| crystal | symmetry | method | bulk modulus [GPa] |
|---|---|---|---|
| Na3BiSe3 | No. 198 | PET-OMAD-S (machine-learned potential) | 22 |
| ordered Ta0.25Nb0.75N | No. 25 | PBEsol | 345 |